DFT results

r2SCAN+rVV10 predicts that SiH$_2$Cl$_2$ adsorbed on Ge(111)-(1×1)-Cl with monolayer Cl termination of the top Ge atoms (not dissociated, surface concentration 0.80E14 cm-2) has a Bader net charge on the adsorbed molecule or its fragments of 0.01 e and a ΔE$_{vac}$ on adsorption of -0.11 eV.
RPBE on r2SCAN geometries gives B on Ti's site in amorphous Ti42Si8N50 (mean over sites) (remark: not checked against measurements; a learned potential made the glass; some hops don't start from their lowest state; sites were chosen for an easy hop of the host's atom) an energy barrier for hopping into an adjacent Ti vacancy of 0.40 eV.